Calculated properties

1. AlN(0001) with H2O adsorbed on a quarter of the first-layer Al atoms and OH on all the others, O atom (in C2H3O2; bonded to C, and to Al of the surface) of reacted acetic acid (split into C2H3O2 (on Al) and H (on O)), surface coverage 1.00 nm⁻²: r2SCAN+rVV10 (remark: the slab has an unscreened polarization field; the surface is metastable, as it has a lower form; other products may be lower) internuclear distance of the oxygen-carbon bond 1.29 Å, adsorbate–substrate bond distance d(O–Al) 1.77 Å, height h above the top non-H atom of the adsorbate-free slab 0.0 Å
2. bixbyite indium(III) oxide [Ia-3], cobalt substituting for indium, 6-fold O-coordinated In site, mean distance 2.18 Å, total magnetic moment 1 μB for q = +1 and 2 μB for q = 0, metastable configuration for q = 0: DD-r2SCAN (remark: a lower electronic state was found; the host also self-traps holes; such values missed their lab check) Eem^vert (h⁺ capture, initial q = 0) 0.53 eV, vertical excitation energy from the VBM to the defect level, initial charge state +1 2.51 eV
3. Mo(110)-(2×1) with 0.5 ML of O in threefold hollow sites, O atom (bonded to C and Si; one of 2 alike) of intact adsorbed Si(OEt)4, surface coverage 0.89 nm⁻²: PBEsol ΔSCF on r2SCAN+rVV10 geometries (remark: its lab check passed, but had no case like this; at best metastable, as a reacted form is lower; the hole is probably overscreened in this small cell) EB(O 1s) (EF = 0, calibrated to one experimental line) 532.73 eV
4. low-density a-InGaZnO4 (ρ = 5.53 g/cm³), O atom (neighbours Zn at 1.91 Å (which has 3 O), Ga at 1.93 Å (4 O), Zn at 2.12 Å (4 O), In at 2.26 Å (5 O); 2.48 Å from the defect) at an O vacancy (charge +2; the missing O was bonded to 2 In and 1 Zn; nearest metals In at 2.2 Å, In at 2.4 Å, Zn at 2.6 Å, Zn at 3.7 Å and Zn at 3.7 Å): LAK with a full core hole on r2SCAN geometries (remark: such values missed their lab check; a learned potential made the glass) ΔE_onset (O K-edge XAS, relative to the same atom without the defect) -0.34 eV, O K-edge absorption centroid shift relative to the same atom without the defect -0.32 eV
5. a-SiO2 with 2.1 OSiMe3 nm⁻² and 2.1 OH nm⁻², one impact of a neutral 25 eV Ar atom, normal incidence, aimed 0.1 Å from the highest Si atom, on a line passing 1.55 Å from an H 1.8 Å above the top and 1.67 Å from an H 1.9 Å above the top, slab at 0 K: RPBE on r2SCAN geometries (remark: not checked against measurements; a longer run might end differently; one trajectory, not a mean; a learned potential made the glass) post-impact energy of the relaxed slab and all species leaving it, kinetic energy excluded, with respect to the original slab and the isolated projectile 3.56 eV
6. reaction Ti(CH2)* → Ti* + CH2* on Si/Ti-terminated C54-TiSi2(131) (axes a < b < c): r2SCAN+rVV10//rev-vdW-DF2 (remark: the same calculation in rev-vdW-DF2 missed its lab check) forward barrier Ea,fwd, referenced to the adsorbed reactant 0.62 eV
7. Co substituting for Al at the coincidence interface of Al-terminated θ-CuAl2(001) with Ti(0001), 1.08 nm² of interface per solute atom, supercell with 3:15 surface cells, rotation angle 15°, in-plane strains in Ti of 0.1% and -3.6%: DFT (PBEsol) (remark: not checked against measurements; an idealized interface, with no sites tried inside the Ti; the partner has distorted; may depend strongly on the coverage; the interface was relaxed in a higher electronic state) energy change on moving the solute from a substitutional site in bulk CuAl2 to the most stable segregation site -0.99 eV
8. perovskite BaZrO3 with 2 Al for Zr and 1 O vacancy in 8 formula units, lowest arrangement found, stress-free, space group Amm2: DFT-LDA (remark: not checked against measurements) computed band gap 3.07 eV
9. amorphous In-Zn mixed oxide with a molar In-to-Zn ratio of 1:1, O atom (neighbours Zn at 1.98 Å (which has 4 O), In at 2.15 Å (5 O), In at 2.16 Å (5 O), Zn at 2.20 Å (5 O)), sample 6, generated by quenching, no defect introduced, smeared by 1 eV, energy axis anchored to the peak position measured for ZnO: r2SCAN with a full core hole (remark: not checked against measurements; a learned potential made the glass) O K-edge XANES peak height (absolute cross section, peak 1 of 2) 0.69 Mb, O K-edge XAS peak cross-section (peak 2 of 2) 1.02 Mb
10. Na/Si(100)-p(2×2) (single adatom, clean surface with buckled dimers): transition-state theory on HSE06//r2SCAN+rVV10 with r2SCAN+rVV10's prefactor (remark: the same calculation in r2SCAN+rVV10 missed its lab check on barriers; probably depends on the cell's size; may depend on the cell and k-mesh) adatom hop rate per path along the second-easiest diffusion direction at 25 °C 3.5e+07 s⁻¹, adatom hop rate per path along the second-easiest diffusion direction at 100 °C 2.9e+08 s⁻¹, adatom hop rate per path along the second-easiest diffusion direction at 250 °C 3.2e+09 s⁻¹, adatom hop rate per path along the second-easiest diffusion direction at 400 °C 1.2e+10 s⁻¹
11. the reaction SiH3N(CH3)2* → N(CH3)2* + SiH3* on Si-terminated PtSi(011) (axes b < a < c) precovered with 5.1 F per nm², 1.58 nm² cell: harmonic transition-state theory on rev-vdW-DF2 (remark: this method missed its lab check on clean surfaces' barriers; the surface itself rearranges; the layer rearranges into a higher form than its reference, and a lower one may exist; any barrier to entering the layer is left out; may be too fast, as any rise to the separated fragments isn't counted) log₁₀ of the reaction probability per gas-surface collision at 300 °C, without blocking by the layer -8.3
12. gaseous Ca(OH)2, name: dihydroxocalcium: binary-encounter-Bethe (BEB) theory on G0W0 levels//ωB97X-D3(BJ) (remark: not checked against measurements) rate coefficient for ionization by electron impact (Maxwell–Boltzmann distribution, k_BT_e = 2 eV) 3.1e-16 m³/s, rate coefficient for ionization by electron impact (Maxwell–Boltzmann distribution, k_BT_e = 3 eV) 2.3e-15 m³/s, rate coefficient for ionization by electron impact (Maxwell–Boltzmann distribution, k_BT_e = 5 eV) 1.3e-14 m³/s, rate coefficient for ionization by electron impact (Maxwell–Boltzmann distribution, k_BT_e = 10 eV) 6e-14 m³/s
13. (0001)-oriented wurtzite Al0.67Sc0.33N between shorted (110)-oriented tungsten electrodes, monodomain layer 10 cation planes thick, lower-fraction cation ordered into zigzag chains, abrupt junctions, bcc W strained to be commensurate with the layer: PBEsol on r2SCAN+rVV10 geometries (remark: the same calculation in HSE06 missed its lab check) electron Schottky barrier height with polarization pointing away from the interface 0.75 eV, EC − EF at the interface that the polarisation points towards 1.22 eV, hole injection barrier at the electrode from which the polarization points away 2.10 eV, hole barrier Φh at the interface with positive bound polarization charge 1.63 eV
14. amorphous phase of In-Ga-Zn-O with 3:2:1 cation stoichiometry, Zn atom (bonded to 3 O; to 4 O without the defect; 2.63 Å from the defect) at an O vacancy (charge +2; the missing O was bonded to 1 Ga and 3 Zn; nearest metals Zn at 2.4 Å, Zn at 2.5 Å, Zn at 2.6 Å, Ga at 2.7 Å and In at 3.1 Å): r2SCAN meta-GGA (remark: such values missed their lab check; a learned potential made the glass) ⁶⁷Zn quadrupole coupling constant (C_Q) 58.1 MHz, EFG asymmetry parameter η 0.21
15. baddeleyite (zirconium dioxide), yttrium substituting for zirconium complexed with carbon substituting for oxygen, charge +2, spin 1/2, on the O site with 3 Zr at a mean 2.09 Å, about C1 symmetry, nucleus: Y with 6 O at 2.15 to 2.30 Å and 1 C at 2.67 Å, part of the defect, 2.67 Å from the atom with the most spin: DD-PBE0 on HSE06 geometries integrated spin magnetization in the atom's Voronoi volume -0.001 electrons
16. interstitial O near the interface of SiO2 on 4H-SiC(11-20), 7.4 Å into the 4H-SiC from interface 2, bonded to 1 C + 2 Si at charge +2, bonded to 4 Si at charge -2: HISS (remark: one site in one model; its depth differs with its charge; the same calculation in HSE06 missed its lab check) 0/-2 trap level above the valence band edge of 4H-SiC 2.96 eV
17. amorphous In-Zn oxide (In:Zn = 1:2), Zn atom (bonded to 5 O at 1.95 to 2.46 Å), defect-free, quenched sample 3: LAK on r2SCAN geometries (remark: such values missed their lab check; a learned potential made the glass) ⁶⁷Zn quadrupole coupling constant (C_Q) 29.8 MHz
18. α-AlF3(01-12) with one added AlF3 unit, ligand transfer F* + Zn(acac)2 → acac* + ZnF(acac), which hands acac to the added Al atom (originally bonded to 5 F), 1.92 nm² cell: r2SCAN+rVV10 zero-point energy contribution to the adsorption energy prior to reaction 0 eV
19. hydroxylated β-Ga2O3(010), with 5.8 terminal OH and 5.8 bridging OH per nm², adsorbed product of the step O-GaEt2* + O3 → O-GaEt(CH2CH2-OOOH)* (earlier: GaEt3 binds at O-H and loses Et as C2H6), coverage 0.73 per nm²: r2SCAN on r2SCAN+rVV10 geometries (remark: the product may have lower forms) adsorbate-induced VL shift vs. the surface before adsorption -0.13 eV
20. adsorbed Mn cluster of size n = 5 on Ag(111), most stable configuration found, no reaction with the surface: RPBE (remark: the same calculation in r2SCAN+rVV10 missed its lab check) −E_form per atom of the adsorbed cluster, relative to isolated adatoms (positive = stable) 0.55 eV, dissociation energy for loss of one atom as an isolated adatom 0.81 eV, cohesive energy per atom of the adsorbed cluster, including its bonding to the surface, vs. free atoms (positive = bound) 1.95 eV, fragmentation energy, N → 3 + 2 atoms, both fragments adsorbed 1.23 eV
21. the gas-phase abstraction Ti(N(CH3)2)2Cl2 + H → Ti(CH3NCH2)(N(CH3)2)Cl2 + H2: r2SCAN-D4//ωB97X-D3(BJ) (remark: the same calculation in ωB97M-V missed its lab check on activation energies) doublet TS enthalpy relative to isolated reactants (T = 298 K) -16.2 kJ mol⁻¹
22. fcc cobalt, substitutional yttrium: RPBE (remark: this method missed its lab check) relaxation volume 14.8 Å3, rate of change of formation energy with (111) in-plane biaxial tensile strain -254 meV/%, strain derivative of the defect formation energy under uniaxial tension along [100] -47 meV/%
23. ZrB2 (zirconium diboride) [P6/mmm], fluorine diffusing interstitially: r2SCAN meta-GGA (remark: not checked against measurements) diffusion barrier in the (001) plane without zero-point correction 1.30 eV, Em in the (001) plane (incl. ZPE) 1.27 eV
24. clean In0.5Ga0.5As(110) surface, surface Ga atom (bonded to 3 As, and to F of the adsorbate; 2.7 Å below the adsorbate-free surface's top heavy atom) beside reacted NF3 (split into F2N (on As) and F (on Ga and In)), surface coverage 0.69 nm⁻²: r2SCAN ΔSCF on r2SCAN+rVV10 geometries (remark: its lab check passed, but had no case like this; the alloy is an ordered stand-in; its calibration, in a metal, may not carry over; other products may be lower) Ga 2p3/2 core ionization energy (relative to the vacuum level of the surface with no adsorbate, calibrated using one experimental peak) 1122.09 eV